gaseous [(MgF2)2]⁺, doublet, cation of: magnesium difluoride dimer; ωB97X-D3(BJ); partial charge per Mg atom (Hirshfeld) 0.93 e; Hirshfeld q_min(F) -0.31 e; most positive fluorine Hirshfeld atomic charge -0.12 e; Hirshfeld spin population on each Mg atom 0.01; minimum Hirshfeld atomic spin population ρ_s(F) 0.00; maximum Hirshfeld net spin (α − β) at any one fluorine centre 0.49